## hexagonal germanium dioxide, hafnium-hydrogen pair (Hf(Ge)–H(i)), charge 0, spin 1/2, about C1 symmetry, nucleus: O with 1 H at 0.98 Å, 1 Hf at 2.02 Å and 1 Ge at 2.18 Å, 2.18 Å from the atom with the most spin
DD-PBE0 on HSE06 geometries results
remark: this charge is never the stable one
isotropic ¹⁷O hyperfine coupling a: -155 MHz
axial ¹⁷O hyperfine coupling b (A∥ = a + 2b): -25.5 MHz
quadrupole coupling eQVzz/h of ¹⁷O: -5.84 MHz
net spin on the atom (in its Voronoi cell): 0.158 electrons

## bimolecular gas-phase exchange Ti(CH3)Cl3 + Zn(C2H5)2 → Ti(C2H5)(CH3)Cl2 + Zn(C2H5)Cl
ωB97X-D3(BJ) results
reaction entropy at 298 K and 1 bar: 10.9 J/(mol K)
zero-point contribution to the reaction enthalpy: -2.7 kJ/mol

## Si3N4 film on the Si(001) substrate, added F atom (bonded to 1 Si at 1.65 Å; 0.6 Å into the Si from the interface) at an N vacancy with added 2 F (charge +1; 0.2 Å into the Si from the interface) in a stack
HSE06 ΔSCF results
remark: atoms' shifts narrowly missed their lab check; one small model of the interface
core-level F 1s binding energy (from the valence band maximum of Si, calibrated to one measured line): 685.65 eV

## amorphous InGaO_x (In/Ga = 1/1), O atom (bonded to 2 In and 1 Ga; 3.37 Å from the defect) at an O vacancy (charge 0; the missing O was bonded to 3 Ga; nearest metals Ga at 1.4 Å, Ga at 1.9 Å, Ga at 2.3 Å, In at 3.4 Å and Ga at 3.7 Å)
LAK on r2SCAN geometries results
remark: such values missed their lab check; a learned potential made the glass
quadrupole coupling C_Q of ¹⁷O: 5.02 MHz

## monoclinic zirconia (space group P21/c, no. 14), tantalum-oxygen pair (Ta(Zr)–O(i)), charge -1, atom: Ta with 8 O at 1.97 to 2.44 Å, part of the defect
HSE06 ΔSCF on r2SCAN geometries results
remark: such values missed their lab check, which had only other elements; the frozen core may make Ta's shifts 10 to 20% too large
core-level Ta 4f binding-energy shift (relative to Ta on Zr's site at charge +1): -0.68 eV

## (101) surface of α-cristobalite SiO2 with 4.9 Q³ silanols/nm², band of the antisymmetric Si-Cl stretch of Cl bonded to Si (3 modes per cell) at the reacting site after the step O-SiMe3* + Si2Cl6 → O-Si(SiCl3)Cl2* + SiMe3Cl (earlier: SiMe3(NMe2) binds at O-H and loses NMe2 as HNMe2; SiCl3 = trichlorosilyl), 1.6 nm² per periodic cell
rev-vdW-DF2 results
remark: such values missed their lab check in r2SCAN+rVV10; the product may have lower forms
harmonic wavenumber (intensity-weighted mean): 574 cm-1

## Bi_6/InP(110) (clean surface), lowest-energy geometry found, no chemical reaction with the support
HSE06+D3(BJ)//r2SCAN+rVV10 results
remark: the same calculation in r2SCAN+rVV10 missed its lab check
binding energy per atom against isolated adatoms (positive if bound): 0.83 eV
binding energy per atom against free atoms (positive if bound): 2.90 eV
energy to split into adsorbed clusters of 4 and 2 atoms: 1.16 eV

## hydroxylated bixbyite In2O3(111), with 3.4 bridging OH per nm², surface In atom (bonded to 5 O; 1.5 Å below the adsorbate-free surface's top heavy atom) beside reacted Hf(NEtMe)4 (turned into C12H33HfN4 (with H from the slab, on O)), coverage 0.56 per nm²
HSE06 ΔSCF on r2SCAN+rVV10 geometries results
remark: its lab check passed, but had no case like this; its calibration, in a metal, may not carry over; other products may be lower; less sure, as electrons probably drifted into a level that the hole pulls down
core-level In 3d5/2 binding energy (from the vacuum level of the adsorbate-free surface, calibrated to one measured line): 448.76 eV

## Si(100)-(2×1) with coadsorbed NH2 and H (one pair per dimer, all NH2 along one edge of the dimer row), band of the Si-N stretch of NH bonded to Hf and Si (one mode per cell) at the reacting site after the step N-H* + HfCl4 → N-HfCl3* + HCl, 1.2 nm² per periodic cell
rev-vdW-DF2 results
remark: not checked against measurements; the product may have lower forms
infrared intensity (per cell, field normal to the surface): 68 km/mol

## pristine Cu(111), one impact of a neutral 25 eV Ne atom, incidence along the surface normal, lateral distance 0.71 Å to one Cu at the top and 1.90 Å to another Cu at the top, slab temperature 0 K
r2SCAN molecular dynamics results
remark: the pseudopotentials make the closest collision's repulsion too low; one trajectory, not a mean
greatest depth of the Ne (below the host's highest atom, negative above it): -0.65 Å
closest approach of the projectile to any Cu atom: 1.23 Å
greatest recoil energy of any of the slab's Cu atoms: 9.31 eV

## cubic Mo-Al compound Mo3Al (space group Pm-3n, no. 223), K dissolved, element-rich limits at μi = μi(pure element) or where a vacancy formation energy reaches zero, other compounds neglected
r2SCAN results
remark: this method missed its lab check
equilibrium activation energy of diffusion by Mo vacancies, from its most stable site (Mo-rich): 5.44 eV
equilibrium activation energy of diffusion by Mo vacancies, from its most stable site (Al-rich): 5.10 eV

## V_O–2H complex near the interface of m-HfO2(001) on a-SiO2, at a depth of 2.0 Å in amorphous SiO2 from interface 1
r2SCAN results
remark: one site in one model; not checked against measurements
binding energy (positive if bound) relative to 2 free H atoms (charge +2 before and after): 4.87 eV
binding energy (positive if bound) relative to 2 free H atoms (Fermi level at mid-gap of monoclinic HfO2): 4.87 eV

## amorphous In-Ga-Zn oxide (In:Ga:Zn = 1:3:6), O atom (bonded to 4 Zn; 3.32 Å from the defect) at interstitial H (charge -1; as H on metal; nearest metals Zn at 1.6 Å, Zn at 1.8 Å, Ga at 2.5 Å, Zn at 3.1 Å and In at 3.2 Å)
r2SCAN results
remark: not checked against measurements; a learned potential made the glass; usually not the lowest form at this charge; without the cell's charged background, about 0.2 eV higher per unit of positive charge; with the core hole its sign may differ
initial-state O 1s binding-energy shift (relative to its element's mean in the defect-free film): -0.18 eV
initial-state O 1s binding-energy shift (relative to the same atom without the defect): 0.11 eV

## gas-phase addition reaction of OsO4 with H2S giving OsO3(OH)(SH)
ωB97X-D3(BJ) results
Hirshfeld charge on the Os in the product: 0.83 e

## β-Si3N4(0001) with 6.0 NH2 and 6.0 NH per nm², band of the N-H stretch of weakly hydrogen-bonded NH2 bonded to Hf and Si (the lower in wavenumber of 2 such; one mode per cell) at the reacting site after the step N-H* + HfI4 → N-HfI3* + HI, 1.5 nm² cell
rev-vdW-DF2 results
remark: the product may have lower forms
mean length of the stretching bonds: 1.038 Å

## gaseous Fe(CO)(NO)2, name: carbonyldinitrosyliron
ωB97M-V//ωB97X-D3(BJ) results
remark: spin-contaminated
change in the anion's energy on relaxing from the neutral's geometry: -0.19 eV

## H-terminated Ge(111) (one H per surface Ge atom), etch step Cl2(g) → Cl (on a further Ge) + Cl (on a further Ge), with the surface's Ge-Ge and Ge-Ge parted, and Ge-H formed (the first reaction of Cl2 near the Ge-Ge back bond of (*Ge)GeCl3; once the site has reacted with 2 HCl), A_cell = 1.25 nm²
HSE06-D3(BJ)//r2SCAN+rVV10 results
remark: not checked against measurements
adsorption energy before reaction (negative if bound): -0.29 eV
reaction energy (from the separated reactants to the product): -0.69 eV

## aluminum nitride, boron-oxygen pair (B(Al)–O(N)), charge 0, spin 1/2, about Cs symmetry, nucleus: Al with 4 N at 1.88 to 1.93 Å and 1 B at 2.46 Å, 2.46 Å from the atom with the most spin, mean of 2 alike
HSE06 results
remark: the isotropic part lacks core polarization
principal ²⁷Al hyperfine value (smallest in size): 0.34 MHz
principal ²⁷Al hyperfine value (middle in size): -16.7 MHz
principal ²⁷Al hyperfine value (largest in size): -17.0 MHz

## gas-phase addition reaction of WOCl4 with HF giving W(OH)Cl4F
ωB97X-D3(BJ) results
reaction entropy at 298 K and 1 bar: -125.2 J/(mol K)
zero-point contribution to the reaction enthalpy: 7.0 kJ/mol

## gallium arsenide, sodium substitutional on gallium (Na(Ga)), charge -1, spin 1/2, about C3v symmetry, nucleus: Na with 4 As at 2.65 to 2.68 Å, part of the defect, 2.68 Å from the atom with the most spin
HSE06 results
remark: the isotropic part lacks core polarization
principal ²³Na hyperfine value (smallest in size): 6.85 MHz
principal ²³Na hyperfine value (middle in size): 6.85 MHz
principal ²³Na hyperfine value (largest in size): 34.0 MHz

## Al(N(CH3)2)2(iPr-amd) adsorbed on Al/Cu-terminated θ-CuAl2(101), iPr-amd: N,N'-diisopropylacetamidinate
RPBE//rev-vdW-DF2 results
remark: the same calculation in rev-vdW-DF2 missed its lab check
adsorption energy (negative if bound): 0.20 eV
formation energy (against Al(s), CH4(g), NH3(g) and H2(g)): 11.93 eV

## non-crystalline Ta2O5 carrying 4.7 OH per nm² of surface, C atom (bonded to 3 H and C) of intact adsorbed EtOH, at a coverage of 0.79/nm²
r2SCAN on r2SCAN+rVV10 geometries results
remark: one small patch, and a learned potential made the glass; the surface is metastable, as it has a lower form
Bader charge of C (ground state): 0.01 e
Bader charge of C (with the core hole, counting its charge): -1.11 e
adsorbate's gain of Bader electrons with the core hole (which overstates the charge transfer): 0.09

## Ti-site Re in amorphous TiB2, sample mean, one value per site
r2SCAN results
remark: not checked against measurements; a learned potential made the glass
substitution energy (against bulk Re and bulk Ti): 1.33 eV

## single Sb atom adsorbed at the B step edge (triangular microfacet) of Ag(111)
transition-state theory on r2SCAN+rVV10 results
remark: this method missed its lab check on barriers; the prefactor is assumed, and may be tenfold off
rate per path of descending the step by exchange (25 °C): 7.7e+10 s⁻¹